RPBE run on cubic AlCo [Pm-3m, cubic], (100) biaxial tension, equal in-plane strains, zero out-of-plane normal stress (remark: past the first instability in r2SCAN) finished: average biaxial true stress at 6% equibiaxial strain = 15.4 GPa, average biaxial true stress at 8% equibiaxial strain = 19.1 GPa, average biaxial true stress at 10% equibiaxial strain = 22.2 GPa, average biaxial true stress at 12% equibiaxial strain = 24.7 GPa, average biaxial true stress at 14% equibiaxial strain = 26.4 GPa, average biaxial true stress at 16% equibiaxial strain = 27.5 GPa
transition-state theory on r²SCAN+rVV10 with PBEsol's prefactor run on one adsorbed Ag atom on an Rh(110) substrate (remark: this method missed its lab check on barriers; the slab's magnetism may be an artefact; the prefactor is assumed, and may be tenfold off) finished: per-path rate constant for adatom exchange with a surface atom at 25 °C = 6.1e-05 s⁻¹, per-path rate constant for adatom exchange with a surface atom at 100 °C = 0.13 s⁻¹, per-path rate constant for adatom exchange with a surface atom at 250 °C = 760 s⁻¹, per-path rate constant for adatom exchange with a surface atom at 400 °C = 95000 s⁻¹
RPBE on r²SCAN geometries run on silicon in place of an tungsten atom in amorphous Ta40W35Si25, mean value over the sites sampled (remark: not checked against measurements; a learned potential made the glass; only 1 site gave a value; sites were chosen for an easy hop of the host's atom) finished: binding energy to a neighboring W vacancy (positive = attractive) = 0.29 eV, jump barrier into an adjacent tungsten vacancy = 1.58 eV, difference in vacancy-mediated diffusion activation energy from W self-diffusion, taken as barrier difference less vacancy binding energy = -1.30 eV
HISS + one-dimensional multiphonon theory with HSE06 coupling run on low quartz (SiO2), nearest-neighbor Ge_Si–V_O pair, total magnetic moment 0 μB for q = 0 and 1 μB for q = -1 (remark: the same atoms are lower as another defect; such values missed their lab check badly, and real capture can be far faster) finished: electron capture cross section by direct multiphonon emission at 300 K for the defect in charge state 0 = 3e-17 cm²
r²SCAN+rVV10//rev-vdW-DF2 run on dissociation of SiH3I* into SiH2I* and H* on the Si-terminated HfSi(210) surface (lattice parameters b < c < a) (remark: the same calculation in rev-vdW-DF2 missed its lab check; the barrier may be far too high, as the path may not begin at the reactant's lowest pose; it probably has a faster way to split) finished: transition-state energy relative to the adsorbed reactant = 0.54 eV, ETS relative to the gas-phase reactant = -1.51 eV
PBEsol on HSE06 geometries run on hexagonal La2O3 [P-3m1], Ge on La's site next to N on O's site, charge +1, spin 1/2, on the O site with 4 La at a mean 2.39 Å, about C1 symmetry, nucleus: La with 6 O at 2.35 to 2.75 Å and 1 N at 2.61 Å, 2.61 Å from the atom with the most spin (remark: this charge is never the stable one) finished: net unpaired spin inside the atomic Voronoi polyhedron = 0.003 electrons
DFT-HSE06 run on Al7BN8 [Cm], Pt on B's site, an ordered alloy (remark: spin-orbit coupling matters here, and is left out; less sure for a partly filled d or f shell; the host's gap may be too narrow) finished: trap level Et − Ev (+1/+2) = 0.33 eV, trap depth Ec − Et (+1/+2) = 4.72 eV, trap level Et − Ev (0/+1) = 1.33 eV, trap depth Ec − Et (0/+1) = 3.71 eV, trap level Et − Ev (-1/0) = 2.22 eV, trap depth Ec − Et (-1/0) = 2.83 eV
RPBE run on BaF2 [Fm-3m], fluorite-type structure, in tension along [110], other stresses relaxed (remark: not checked against measurements; in r2SCAN an instability sets in before the peak) finished: engineering strain corresponding to the ideal tensile strength = 22.5 %
r²SCAN+rVV10 run on H-covered GaP(001)-2×2, neutral Se atom on P's site, one H on each dimer, 1.18 nm² cell finished: average bond distance ⟨r⟩ to the surrounding host atoms for Se in the third atomic plane = 2.59 angstrom, mean length of the Se atom's bonds to the host in the fifth atomic layer = 2.53 angstrom, mean length of the Se atom's bonds to the host (in the seventh atomic layer) = 2.54 Å, average length of the Se–host bonds in the ninth atomic layer = 2.52 angstrom
DFT-r2SCAN run on cubic ordered Ga0.875Al0.125As [F-43m, cubic], K_Ga center, ordered-alloy host, Wyckoff position 24g, coordinated by 4 As atoms (mean bond length 2.46 Å) finished: net atomic charge of K from Bader analysis, defect charge state -1 = 0.72 e, net atomic charge of K from Bader analysis, defect charge state -2 = 0.72 e
LAK on r²SCAN geometries run on amorphous InGaZnO4 of low density (5.24 g/cm³), Ga atom (bonded to 5 O; 3.93 Å from the defect) at an O vacancy with one H 2.3 Å away (charge +1; as H on metal; the missing O was bonded to 1 In, 1 Ga and 1 Zn; the metals nearest to the vacant site are In at 2.1 Å, Zn at 2.4 Å, Ga at 3.3 Å, In at 3.5 Å and Zn at 3.7 Å) (remark: such values missed their lab check; a learned potential made the glass; includes a lasting rearrangement of the glass) finished: ⁷¹Ga quadrupole coupling constant (C_Q) = 17.6 MHz
RPBE ΔSCF on r²SCAN+rVV10 geometries run on bare TiN(100), O atom (bonded to C and Si, and to Ti of the surface; O-C 1.42 Å, O-Si 1.71 Å, O-surface Ti 2.27 Å) of intact adsorbed Si(nPr)(OMe)3, coverage 0.56 per nm² (remark: not checked against measurements; the hole is probably overscreened in this small cell) finished: core-level O 1s binding-energy shift (relative to O bonded to C and Si in gaseous Si(nPr)(OMe)3, after adding the adsorbate-free surface's work function) = -1.61 eV